AuBr (space group P42/ncm) / PBE+D3(BJ) / computed smallest direct gap: 1.520 eV
TeMoO6 (space group P4/mbm, #127), at 15 GPa / HSE06@PBE / computed smallest direct gap: 2.410 eV
Al3BN4 (space group Pm, #6), at 4 GPa / revPBE / computed smallest direct gap: 4.361 eV
Ti2N2O (space group Cmc21, #36) / GW (G₀W₀@PBE) / computed smallest direct gap: 3.481 eV
CdSr2P2 (space group Ibam, #72) / HSE06 / computed smallest direct gap: 1.679 eV
CuCNTe (space group R3m, #160) / B3LYP / computed smallest direct gap: 2.882 eV
titanium dioxide (TiO2) (space group P3221, #154), +1.6% (0001) biaxial strain, out-of-plane dimension fixed / LAK / computed smallest direct gap: 3.873 eV; vs experiment: unstrained TiO2 (anatase, I41/amd): smallest direct gap = 3.5 eV
In4Ga2PAs5 (space group P3m1), at 1.5 GPa / r²SCAN / computed smallest direct gap: 0.331 eV
cubic perovskite yttrium orthoaluminate, at the lattice parameters of InAlO3 / revTPSS / computed smallest direct gap: 3.486 eV
rutile ZnF2 (space group P42/mnm), -1.5% uniaxial strain along [001] / HSE06@PBE / computed smallest direct gap: 6.039 eV; vs experiment: unstrained ZnF2 (P42/mnm): band gap = 7.0 eV
Cd3ZnBe2SSe5 (space group P3m1, #156) / HSE06 / computed smallest direct gap: 1.669 eV
SnGeS2 (space group Pmn21, #31) / r²SCAN+rVV10 / computed smallest direct gap: 1.405 eV